DFT results

At the HSE06 level, TiRh4Zn2Ge [P4/mmm] shows a calculated band gap of 0.00 eV. According to EV93, Mg2AgO6Br [R3] has a calculated band gap of 0.00 eV. At the r2SCAN level, MnMo [P4/nmm] (remark: not the ground state; doubtful) shows a calculated band gap of 0.00 eV. According to HSE06, HgSbSe2I [C2/m] has a calculated band gap of 1.81 eV. According to Hartree-Fock, Sr2Ca2MgCdP4 [Cm] has a calculated band gap of 7.17 eV. According to r2SCAN+rVV10, LaPb [Pm-3m] (fixed LaIn cell) has a calculated band gap of 0.00 eV. At the LDA level, VReFe4 [F-43m] (-2% biaxial strain parallel to (001)) shows a calculated band gap of 0.00 eV. At the HSE06 level, CoC6N6H3 [P-31m] shows a calculated band gap of 6.68 eV.